a single Mo adatom on Cu(110) under 1.5% of biaxial compression | r²SCAN+rVV10 (remark: the adatom is metastable, as it's lower once it enters or rearranges the surface; functionals disagree on its spin) | distance to the nearest Cu atom (at its lowest site) 2.60 Å | height above the clean surface's outermost atom (at its lowest site) 1.43 Å | Bader charge (at its lowest site) 0.40 e | magnitude of its Hirshfeld spin moment (at its lowest site) 3.71 μB